According to PBE0-D3(BJ)/SMD//B3LYP-D4, the aqueous reaction in which H$_2$SO$_5$ oxidizes the silicon–silicon bond of Si(OH)$_2$-Si on an edge of the hydrogen-capped ten-silicon cage representing the silicon (100) face (+3 explicit H2O, [preassociated etchant] = 1 M, stepwise oxidation) (remark: this method missed its lab check) has a Gibbs free energy of the reactant complex relative to the separated reactants at 25 °C of 10.7 kJ/mol, a first transition-state free energy with respect to infinitely separated reactants (silicon–oxygen bond formation and hydrogen transfer, 25 °C) of 71.7 kJ/mol, a relative Gibbs energy of the intermediate adduct (25 °C, separated reactants taken as zero) of 49.1 kJ/mol, a Gibbs free energy of TS2 (Si–O bond formation, Si–Si and O–O bond cleavage, 2 H transfers) relative to the separated reactants at 25 °C of 71.0 kJ/mol and a G(product complex) − G(separated reactants) at 25 °C of -488.6 kJ/mol.
At the ωB97M-V/C-PCM//B3LYP-D4 level, the NH$_3$-assisted Si(NHSiH$_3$)(NH$_2$)$_2$-NHSiH$_3$ + H2O reaction (aqueous Si–N cleavage, silicon nitride cluster model) (1 M etchant, 3 more waters treated explicitly, associative channel) (remark: this method missed its lab check) shows a Gibbs free energy of the reactant complex relative to the separated reactants at 25 °C of 31.0 kJ/mol, a first transition-state free energy with respect to infinitely separated reactants (silicon–oxygen bond formation and hydrogen transfer, 25 °C) of 80.6 kJ/mol, a Gibbs free energy of the first intermediate (adduct) relative to the separated reactants at 25 °C of 77.1 kJ/mol, a Gibbs free energy change from the separated reactants to the second intermediate, an adduct, at 25 °C of 9.6 kJ/mol, a ΔG‡ of TS3 (step with 2 H transfers) with respect to the separated reactants at 25 °C of 65.9 kJ/mol and a Gibbs energy of the third reaction intermediate (adduct) minus the summed Gibbs energies of the individual reactants at 25 °C of 49.1 kJ/mol.
According to ωB97M-V/C-PCM//B3LYP-D4, the aqueous oxidation of the Ge-Ge bond of Ge(OGeH3)2(GeH3)-GeH3 (a cluster model of germanium under its native oxide) by peracetic acid (3 additional explicit water molecules, 1 M etchant, stepwise oxidation) (remark: this method missed its lab check) has a Gibbs free energy of the reactant complex relative to the separated reactants at 25 °C of 25.1 kJ/mol, a free energy of activation from the separated reactants to the first transition state at 25 °C (Ge–O bond formation with 4 hydrogen transfers) of 83.8 kJ/mol, a relative Gibbs energy of the intermediate adduct (25 °C, separated reactants taken as zero) of 42.0 kJ/mol and a G(product complex) − G(separated reactants) at 25 °C of -347.5 kJ/mol.
According to PBE0-D3(BJ)/SMD//B3LYP-D4, the Si-C bond of Si(OH)$_3$-CF$_3$ cleaved by water in aqueous solution (a cluster model of an as-made or plasma-treated low-k film) (3 additional explicit water molecules, pure water, associative mechanism) (remark: this method missed its lab check) has a Gibbs free energy of the reactant complex relative to the separated reactants at 25 °C of 1.2 kJ/mol, an activation free energy from the separated reactants to the first transition state (Si–O bond formation) at 25 °C of 29.8 kJ/mol, a relative Gibbs energy of the intermediate adduct (25 °C, separated reactants taken as zero) of 25.1 kJ/mol, a second transition-state free energy at 25 °C for silicon–carbon bond cleavage with 2 hydrogen transfers, referenced to infinitely separated reactants of 97.9 kJ/mol and a G(product complex) − G(separated reactants) at 25 °C of -102.1 kJ/mol.
According to r²SCAN-D4/SMD//B3LYP-D4, the aqueous cleavage of the Si-N bond of Si(CH2SiH3)(OH)2-NHSiH3 (a cluster model of SiCN) by H2PO4⁻ (3 further explicit waters, etchant at 1 mol/L, associative path) (remark: this method missed its lab check) has a Gibbs free energy of the reactant complex relative to the separated reactants at 25 °C of 6.1 kJ/mol, an activation free energy from the separated reactants to the first transition state (Si–O bond formation) at 25 °C of 54.3 kJ/mol, a relative Gibbs energy of the intermediate adduct (25 °C, separated reactants taken as zero) of 4.5 kJ/mol and a G(product complex) − G(separated reactants) at 25 °C of -38.4 kJ/mol.
At the PBE0-D3(BJ)/SMD//B3LYP-D4 level, water-induced Ge–O bond scission of Ge(OH)$_3$-OH in aqueous medium (3 additional explicit water molecules, pure water, associative mechanism) (remark: this method missed its lab check) shows a Gibbs free energy of the reactant complex relative to the separated reactants at 25 °C of 9.8 kJ/mol, an activation free energy from the separated reactants to the first transition state (Ge–O bond formation) at 25 °C of 35.7 kJ/mol, a Gibbs free energy of the first intermediate (adduct) relative to the separated reactants at 25 °C of 34.7 kJ/mol, a Gibbs free energy change from the separated reactants to the second intermediate, an adduct, at 25 °C of 57.2 kJ/mol, a Gibbs energy of the third reaction intermediate (adduct) minus the summed Gibbs energies of the individual reactants at 25 °C of 34.4 kJ/mol and a G(product complex) − G(separated reactants) at 25 °C of 9.0 kJ/mol.
At the ωB97M-V/SMD//B3LYP-D4 level, the aqueous cleavage of the Ge-O bond of Ge(GeH3)3-OH (a cluster model of germanium) by acid hydrolysis with H3O⁺ (3 further explicit waters, etchant at 1 mol/L, associative path) (remark: this method missed its lab check) shows a Gibbs free energy of the reactant complex relative to the separated reactants at 25 °C of 15.2 kJ/mol, a first transition-state free energy with respect to infinitely separated reactants (germanium–oxygen bond formation and hydrogen transfer, 25 °C) of 29.3 kJ/mol, a relative Gibbs energy of the intermediate adduct (25 °C, separated reactants taken as zero) of 12.1 kJ/mol and a G(product complex) − G(separated reactants) at 25 °C of 12.9 kJ/mol.
According to r²SCAN-D4/SMD//B3LYP-D4, the aqueous cleavage of the Ti-N bond of Ti(OH)3-NH2 (a cluster model of the oxidised surface of a nitride of Ti) by H2O2 (keeping its O-O bond) (3 further explicit waters, etchant at 1 mol/L, a path on which the metal first binds the new group) (remark: this method missed its lab check; includes the metal's uptake of water; the metal may hold too few waters) has a Gibbs free energy of the reactant complex relative to the separated reactants at 25 °C of -13.0 kJ/mol, a ΔG(TS2, 2 H transfers) vs. separated reactants at 25 °C of 1.5 kJ/mol and a G(TS4) − G(separated reactants) for Ti-N cleavage at 25 °C of -34.1 kJ/mol.